DFT results

## AsPO4 (Pnma)
r2SCAN+rVV10 results
bulk modulus −V(∂P/∂V): 33.1 GPa

## Ti(SeO3)2 (P2_1/c, #14)
r²SCAN results
bulk modulus −V(∂P/∂V): 37.2 GPa

## CaLa3Al2 (Pmc21)
r²SCAN results
bulk modulus −V(∂P/∂V): 37.6 GPa

## Ba16Nb5N19 (P-1)
r²SCAN results
bulk modulus −V(∂P/∂V): 60.7 GPa